Q: What does DFT-PBEsol give for zinc-blende BeSe [F-43m] (-0.5% biaxial strain in the (001) plane)?
A: The total (electronic + ionic) dielectric constant is 7.7.

Q: What does DFT-PBEsol give for trigonal Na2LiRhH6 [P-3m1]?
A: The total (electronic + ionic) dielectric constant is 6.8.

Q: What does DFT-r2SCAN give for Pd2P4SO11 [P2]?
A: The total (electronic + ionic) dielectric constant is 5.1.

Task: estimate the DFT-PBEsol result for YScIn2N4 [C2/m] (+2.4% biaxial strain in the (001) plane).
Answer: total (electronic + ionic) dielectric constant 79.2

Task: estimate the DFT-PBEsol result for orthorhombic Ga2SeTe2 [Imm2] (remark: doubtful).
Answer: total (electronic + ionic) dielectric constant 13.6

Q: What does r2SCAN+D4 give for cubic RbMgCl3 [Pm-3m] ((110) plane strained biaxially by -1%)?
A: The total (electronic + ionic) dielectric constant is 7.9.

Task: estimate the DFT-PBEsol result for NaScTiPbO6 [R3].
Answer: total (electronic + ionic) dielectric constant 21.9

Q: What does DFT-PBEsol give for rhombohedral RbMg4Sb3 [R-3m] (remark: doubtful)?
A: The total (electronic + ionic) dielectric constant is 14.4.

Task: estimate the DFT-r2SCAN result for trigonal SrSbBiO6 [P312].
Answer: total (electronic + ionic) dielectric constant 9.8

Task: estimate the DFT-PBEsol result for AlInGaAsP2 [C2221] (remark: doubtful).
Answer: total (electronic + ionic) dielectric constant 13.2

Task: estimate the DFT-PBEsol result for cubic Mg3ZnS4 [P-43m].
Answer: total (electronic + ionic) dielectric constant 7.2

Task: estimate the DFT-r2SCAN result for GaAl4P5 [I-4m2] (on the lattice of GaAl4As5).
Answer: total (electronic + ionic) dielectric constant 10.8

Q: What does DFT-r2SCAN give for monoclinic AlTaO4 [P2/c]?
A: The total (electronic + ionic) dielectric constant is 19.0.

Q: What does DFT-PBEsol give for Sc2S2O6ClF [Pm]?
A: The total (electronic + ionic) dielectric constant is 8.6.

Task: estimate the DFT-r2SCAN result for InGaZnO4 [R3m] (-4.5% uniaxial strain along [11-20], other dimensions held).
Answer: total (electronic + ionic) dielectric constant 9.8

Task: estimate the DFT-PBEsol result for RbLiPdF6 [P312].
Answer: total (electronic + ionic) dielectric constant 5.1

Q: What does DFT-PBEsol give for monoclinic Rb2SnMg2Te4 [C2/m]?
A: The total (electronic + ionic) dielectric constant is 22.8.

Q: What does DFT-PBEsol give for tetragonal Rb2MgSiSe4 [I-42m]?
A: The total (electronic + ionic) dielectric constant is 7.9.

Q: What does DFT-PBEsol give for tetragonal NaBaTeF [P4/nmm]?
A: The total (electronic + ionic) dielectric constant is 11.3.

Q: What does DFT-PBEsol give for ScInAlN3 [P-3m1]?
A: The total (electronic + ionic) dielectric constant is 33.5.

Task: estimate the DFT-PBEsol result for rhombohedral KN3 [R-3m].
Answer: total (electronic + ionic) dielectric constant 4.4
In experiments on KN3 (I4/mcm), the static permittivity is 6.9.

Task: estimate the DFT-PBEsol result for orthorhombic Zn5S3SeTe [Imm2] (remark: doubtful).
Answer: total (electronic + ionic) dielectric constant 10.1

Task: estimate the DFT-PBEsol result for triclinic SrMg4AsP7 [P1] (remark: doubtful).
Answer: total (electronic + ionic) dielectric constant 23.8

Task: estimate the DFT-PBEsol result for tetragonal Cs2SeCl4Br2 [I4/mmm] ((001) plane strained biaxially by -1.5%).
Answer: total (electronic + ionic) dielectric constant 7.5